{"compound": "cubic STO", "space_group": "Pm-3m", "system": "C_O, at the chemical-potential limit giving the lowest formation energy, Δμ(C) = 0 eV, Δμ(O) = -4.55 eV (elemental references)", "method": "r2SCAN with HSE06 band edges", "remark": "an unsure finite-size correction; not checked against measurements", "defect formation energy of the +6 charge state for E_F at the valence band edge [eV]": -11.97, "formation energy (E_F = E_g/2) [eV]": -1.97}
{"compound": "tetragonal perovskite BTO", "system": "C_O, Wyckoff position 2c, coordinated by 2 Ti at an average distance of 1.99 Å", "method": "DD-RSH-CAM", "remark": "the perfect host is probably unstable at 0 K; an unsure finite-size correction", "E(+6/+4) - E_VBM [eV]": 3.05, "E_CBM - E(+6/+4) [eV]": 1.27}
{"compound": "zircon-type ZrSiO4", "system": "N_O–V_O center, ground-state structure at each charge state q", "method": "DFT-r2SCAN", "remark": "the spin is unsure; the pair may not be bound; its two charges lie on unlike sites or axes; one charge would lose its carrier to a band; not checked against measurements", "E(−1/−3) - E_VBM [eV]": 5.45, "pressure coefficient of the (-1/-3) transition level relative to the valence band maximum [meV/GPa]": 20, "d[E_C − ε(-1/-3)]/dP [meV/GPa]": 7}
{"compound": "short-circuited TiN(111)/Hf0.5Zr0.5O2(001)/TiN(111) capacitor with a polar Pca2_1 film and Ti-terminated electrodes", "system": "8 cation planes thick, ordered alloy, rock-salt TiN strained to fit the film, abrupt single-domain model, polarization counted from cubic fluorite, with Ta in place of all the outermost cations and 1/2 O added for each outermost cation at its top interface, polarized away from the top interface, at the interface that the polarization points away from", "method": "r2SCAN+rVV10", "remark": "not checked against measurements; the film became distorted at an interface; the film reconstructed here", "d(outermost film cations–first electrode plane) [angstrom]": 2.62, "buckling of the interfacial electrode plane [angstrom]": 0.17, "electrode Bader charge (half nearest the interface) [e/nm²]": 9.66, "mean Bader charge q_Bader of the film's outermost O [e]": -1.35, "maximum protrusion of film oxygen beyond the film's outermost cations [angstrom]": 1.47}